Simulation summary

| Compound | Symmetry | Case | Method | Result |
|---|---|---|---|---|
| PbSi5C5Sn | P3m1 | (0001)-plane biaxial strain: +1.6% | DFT-r2SCAN | computed band gap E_g 0.0 eV |
| NiO8Cl2 | - | 2D form, biaxially strained in plane by +0.5% | DFT-PBEsol | net spin moment 0.2 μB per atom |
| PbRbI2Br | Pmmm | at a pressure of 8 GPa | SCAN | directional harmonic mean hole mass ⟨1/m_h*⟩⁻¹ 0.179 m₀ |
| SnTi3Y4O14 | R-3m | [1-100], [11-20] shear strain component = +3% | rev-vdW-DF2 | computed band gap E_g 3.0 eV |